Simulation summary

crystal & symmetry & functional & result \\
\hline
monoclinic Tl$_3$Nd$_2$YTe$_6$ & C2/m & r2SCAN+rVV10 shifted to the HSE06 gap & real part of the refractive index for E ∥ b at 589 nm 3.52; index of refraction for a-polarized light (589 nm) 3.52; refractive index at 589 nm normal to the ab plane 3.55 \\
orthorhombic K$_2$NaCaBr$_5$ & Cmc2$_1$ & r2SCAN+rVV10 shifted to the HSE06 gap & direct optical absorption onset E$_{onset}$ at 1 μm⁻¹ 5.51 eV; calculated offset of the absorption onset above the band gap 0.07 eV; direct optical absorption onset E$_{onset}$ at 10 μm⁻¹ 6.31 eV; direct optical absorption coefficient α at λ = 589 nm 0.00 per μm; η$_{max}$ of an ideal 0.5 μm thick solar cell (direct transitions only) 0.0 % \\
hexagonal Y$_3$NiIr$_2$Al$_3$ & P-62m & r2SCAN meta-GGA & optical absorption per unit volume of a small spherical particle in water between 400 and 700 nm 13 μm²/μm³; optical absorption per unit volume of a small spherical particle in water between 700 and 1350 nm 4.9 μm²/μm³ \\
triclinic Ti$_6$Ni$_5$Pt & P-1 & r2SCAN meta-GGA & density of states at the Fermi energy 0.79 per eV per atom \\
Rb3Li2HgF8 & P-3m1 & r2SCAN meta-GGA & ΔE$_f$ -2.5 eV atom⁻¹ \\
C16H18N4Na2O12V2 & P-1 & r2SCAN+rVV10 & valence-band separation E$_{v1}$ − E$_{v2}$ 0.10 eV \\
monoclinic NiPt$_6$Si$_2$ & C2/m & r2SCAN meta-GGA & average partial charge on nickel by Bader partitioning 0.25 e; average partial charge on platinum by Bader partitioning -0.54 e; average partial charge on silicon by Bader partitioning 1.50 e \\
ULa3K3Te8 & R-3m, rhombohedral & r2SCAN+rVV10 & magnetic moment at the U site 2.16 Bohr magnetons \\